According to GGA-PBE, rhombohedral NaBiSe₂ in R3̄m (remark: doubtful) has an orientationally averaged effective hole mass (harmonic average) of 0.703 m₀.